Simulation summary

DFT (PBE) predicts that CuAl3 (Pm-3m) has a lattice constant a of 3.931 Å, a density of 3.950 g/cm³, a mean distance to the nearest neighbour of 2.780 Å and a mean distance from Cu to its 12 nearest neighbours of 2.780 Å.
r2SCAN meta-GGA gives a substitutional sulfur impurity at the nitrogen site (next to 3 Hf, 1 Ti and 2 Zr) in Hf2ZrTiN4 (P-1) (1 in 16) (remark: doubtful) a substitution energy of 2.7 eV.
DFT (PBE) predicts that Ti2GaAl (Pmmm) has a volume of 16 Å³/atom.
DFT (PBEsol) predicts that the (001) facet of Ru2Al3 (I4/mmm) (7.1 Å film) has a mean distance to the nearest neighbour of 2.510 Å, a distance between the film's outermost nuclei of 5.426 Å and a shortest distance between two atoms of 2.473 Å.